Computed values

When GeS2 (germanium(IV) sulfide) in Pnnm, orthorhombic is calculated with DFT (PBEsol), the lowest optical phonon frequency at Γ (imaginary shown as negative) is -104.2 cm-1.